Computed values

With one-shot HSE06 on r²SCAN+rVV10 orbitals and geometries, we obtain for a polar o-phase (Pca21) Hf<sub>0.5</sub>Zr<sub>0.5</sub>O<sub>2</sub> (110) film with 8 layers of metal ions and vacuum on both sides (polar axis c, Hf and Zr in alternate planes, with 3 × (O replaced by NH) on each face per 37 Å² cell) (remark: not checked against measurements; sensitive to the arrangement of H; the k-mesh can miss a band edge) a mean electron affinity χ of the two faces, referenced to the bulk conduction band minimum of 1.09 eV.

With r2SCAN, we obtain for a Zn atom (with a share of the trapped electrons; neighbours O at 1.95, 2.03 and 2.06 Å; nearest metal In at 2.62 Å; 2.6 Å from the defect) at interstitial H (charge -1; as a hydroxyl; nearest metals Zn at 2.5 Å, Zn at 2.5 Å, Zn at 2.6 Å, Zn at 2.6 Å and In at 2.7 Å) in amorphous In-Zn-O with In:Zn = 1:2 (remark: such values missed their lab check; a learned potential made the glass; it may ionize in a larger cell; metals trap two of the electrons, and in HSE06 such forms are almost never as stable as charge +1) a ⁶⁷Zn quadrupole coupling C_Q (eQV_zz/h) of 17.8 MHz and an EFG asymmetry parameter η of 0.84.

With ωB97X-D3(BJ), we obtain for the gas-phase oxidative addition Ir(MeCp) + H2O → IrH(MeCp)(OH) an atomic charge of Ir in the first reactant from Hirshfeld population analysis of 0.03 e, an O–H interatomic distance for the bond undergoing reaction in the second reactant of 0.96 Å, a MBO of the reacting O–H bond in reactant 2 of 1.00 and a Hirshfeld atomic charge q(O) in the second reactant of -0.33 e.

With B3LYP-D4/C-PCM with no outer waters, we obtain for the [In(C<sub>5</sub>H<sub>5</sub>N)(H<sub>2</sub>O)<sub>5</sub>]³⁺ complex in water (octahedral, singlet, ligand bound by 1 ring N; ligand, in any protonation state: pyridine) a bond distance between the indium centre and the N donor in the ligand ring of 2.192 Å, a shortest In–O(water) distance of 2.214 Å and a longest In–OH2 bond length of 2.221 Å.

With r2SCAN, we obtain for an O atom (bonded to 1 In, 2 Ga and 1 Zn; 2.76 Å from the defect) at interstitial H (charge -1; as H on metal; nearest metals Zn at 1.8 Å, In at 1.9 Å, Zn at 2.5 Å, In at 2.7 Å and Ga at 3.3 Å) in amorphous oxide with a metal composition of In:Ga:Zn = 3:1:2 (remark: such values missed their lab check; a learned potential made the glass; usually not the lowest form at this charge; includes a lasting rearrangement of the glass) a ¹⁷O C_Q of 3.21 MHz and an EFG asymmetry parameter η of 0.73.

Calculations on the gas-phase dissociative ionization e⁻ + Mo(OMe) → Mo + OCH3⁺ (rearranged) + 2 e⁻ with r²SCAN-D4//ωB97X-D3(BJ) (remark: not checked against measurements) yield a thermochemical threshold E<sub>th</sub>(0 K) of 10.36 eV.

Calculations on a vacancy of Si in α-quartz SiO2 (P3221) (net spin 0 μB at charge 0 and 1 μB at charge -1, in a metastable form at charge 0) with DD-r²SCAN (remark: may be a broken-symmetry spin state; one charge is never the lowest (negative U); one vibration describes it poorly; the carrier changes its orbital on the way; such barriers missed their lab check, and real ones can be far lower) yield an E<sub>b</sub> (Marcus), hole capture, q = -1 of 1.02 eV.

Calculations on the gas-phase reaction SbH2(OMe) → SbH2 + OMe with CCSD(T)//PBE0-D3(BJ) (remark: not checked against measurements) yield a BDE_298 of 271.3 kJ mol⁻¹.